AuTlCl4 (C2/m, no. 12) by rev-vdW-DF2 (remark: doubtful) → electron effective mass 1.08 m0
Ga2Se2Te (I4_1md, no. 109), (001) in-plane biaxial strain of +0.75% by HSE06 hybrid DFT (remark: doubtful) → electron effective mass 0.19 m0